Computed values

NiSi in #62, free-standing (010) nanofilm (thickness 0.5 nm), 3 monolayers | RPBE on rescaled r2SCAN geometries (remark: not checked against measurements) | E − E_bulk per atom at 0 K: 0.487 eV per atom | effective surface energy γ_eff at 0 K (excess energy per nominal area): 1.59 J m⁻²